Calculated properties

We ran PBEsol on orthorhombic Sc₂Co₃PtAg₂ (space group Fmmm) and found that its energy of formation is -0.2 eV per atom.

When monoclinic Ca₆SSe₃Te₂ (space group C2/m) is calculated with PBEsol, the lowest optical phonon at the zone centre (negative if imaginary) is 58.42 cm⁻¹, the mean electronic relative permittivity is 6.158, the mean lattice thermal conductivity at 300 K is 4.594 W/(m K), the mean lattice thermal conductivity at 300 K with a single isotope of each element is 4.688 W/(m K) and the long-wavelength refractive index (mean over directions) is 2.481.

We ran r2SCAN on orthorhombic NbAuZn₂ (space group Cmmm) and found that its density of states within about 0.4 eV of the Fermi level is 0.383 states/eV per atom and its highest zone-centre vibration of the computed cell is 224.1 cm⁻¹.

When cubic CoIr₇ (space group Fm3̄m) is calculated with HISS (remark: without LO-TO splitting), the top optical phonon is 237 cm⁻¹.

When rhombohedral CdPb₃Se₃Te (space group R3m) is calculated with SevenNet-l3i5 (machine-learned potential), the shear modulus (Hill average) is 5.82 GPa, the Young's modulus (Hill average) is 15.89 GPa, the elastic constant C11 is 42.75 GPa, the elastic constant C12 is 32.00 GPa, the elastic constant C13 is 11.62 GPa and the elastic constant C33 is 16.58 GPa.

When In2Ga2AlN5 (space group R3m) is calculated with r²SCAN+rVV10, the hole mass (harmonic mean over directions) is 0.374 m_e.

We ran SevenNet-l3i5 (machine-learned potential) on cubic Ba₂TlVO₆ (space group Fm3̄m) and found that its bulk modulus is 116 GPa.

When InGa3PSb2As (space group Pmm2) (-3% uniaxial strain along [001], other dimensions held) is calculated with HSE06, the lowest optical phonon at the zone centre (negative if imaginary) is 57.93 cm⁻¹.

We ran LDA on tetragonal AgIn₂AsS₂ (space group I4̄m2) and found that its energy of formation is -0.4 eV per atom.

We ran HISS on orthorhombic Sr₂Mg₃O₅ (space group Immm) and found that its volume is 13 Å³ per atom.

We ran PET-OMat-S (machine-learned potential) on tetragonal V₂In (space group I4/mmm) (uniaxial strain ε = -1.5% along [001]) and found that its energy relative to the unstrained cell is 1.976 meV/atom and its uniaxial stress, positive in tension is -2.596 GPa.

We ran HSEsol on hexagonal LuCuSi (space group P6₃mc) (+3% equibiaxial strain in (0001)) and found that its density of states within about 0.2 eV of the Fermi level is 0.097 states/eV per atom, its energy relative to the unstrained cell is 21.14 meV/atom and its mean in-plane stress, positive in tension is 6.530 GPa.

We ran r2SCAN on RbLi2SbBr6 (space group R-3) (+1.6% biaxial strain in the (0001) plane) and found that its energy relative to the unstrained cell is 1.784 meV/atom and its mean in-plane stress, positive in tension is 0.501 GPa.

When tetragonal HfTiMnPt (space group P4mm) is calculated with HSE06, the density of states within about 0.2 eV of the Fermi level is 0.379 states/eV per atom and the mean Fermi velocity is 5.229 10⁵ m/s.

We ran r²SCAN+rVV10 on monoclinic Pb₂CdO₂I₂ (space group C2/m) and found that its hole mass (harmonic mean over directions) is 1.074 m_e.

When hexagonal ScSb (scandium antimonide) (space group P6₃/mmc) (at 2 GPa) is calculated with r²SCAN+rVV10, the density of states within about 0.2 eV of the Fermi level is 0.191 states/eV per atom and the mean Fermi velocity is 5.147 10⁵ m/s.

We ran r2SCAN on orthorhombic Sn₂Si₂Ge₃C (space group Cmm2) and found that its energy of formation is 0.3 eV per atom.

We ran r²SCAN-L on tetragonal Pd₄Ni (space group I4/mmm) (uniaxial strain ε = -2% along [110]) and found that its net moment is 0.4 μB per atom.

We ran r²SCAN+rVV10 on rhombohedral Ge₂RuNbO₆ (space group R3) and found that its net moment is 0.1 μB per atom.

When orthorhombic Ag₃TaSe₂Te₂ (space group Cmm2) is calculated with GW (G₀W₀@r²SCAN), the calculated smallest direct gap is 2.850 eV.

When orthorhombic Co₉Cu₂Pd (space group Immm) is calculated with MACE-MPA-0 (machine-learned potential), the bulk modulus is 180 GPa.

When monoclinic MgV₂O₆ (magnesium metavanadate) (space group C2/m) is calculated with AM05, the lowest optical phonon at the zone centre (negative if imaginary) is 112.4 cm⁻¹.

We ran PBEsol on rhombohedral RbLi₂Bi (space group R3m) (at the lattice parameters of RbLi₂Sb) and found that its mean distance to the nearest neighbour is 2.910 Å and its mean distance from the Bi site to its 6 nearest neighbours is 2.799 Å.

When monoclinic ordered Cd₀.₅Hg₀.₅Se₀.₂₅S₀.₇₅ (space group C2) is calculated with PBEsol, the lowest optical phonon at the zone centre (negative if imaginary) is 29.29 cm⁻¹.

When tetragonal BaAg₂GaGe (space group I4mm) is calculated with LDA+U, the volume is 22 Å³ per atom.

We ran PBEsol on tetragonal Ga₂Se₂Te (space group I4₁md) (-4.5% biaxial strain parallel to (110), zero out-of-plane strain) (remark: without LO-TO splitting) and found that its top optical phonon is 302 cm⁻¹.

When Bi2SiO5 (space group Cmc21) is calculated with r2SCAN, the static permittivity is 35. Experimentally, it has a static permittivity of 30 (orthorhombic).

When orthorhombic MoGeSi (space group Cmmm) is calculated with LDA, the energy of formation is -0.4 eV per atom.

When tetragonal K₂MoOF₅ (space group I4mm) is calculated with optB88-vdW (remark: doubtful), the hole mass (harmonic mean over directions) is 6.830 m_e.

We ran LDA on Al2CO (space group I-42d) and found that its volume is 11 Å³ per atom.

We ran PET-MAD-S 1.6 (machine-learned potential) on monoclinic Ag₂ZnSiSTe₃ (space group Cm) and found that its elastic Debye temperature is 196.9 K.

When trigonal Sc₃Sb₂S (space group P3̄m1) is calculated with PBEsol, the energy of formation is -1.3 eV per atom.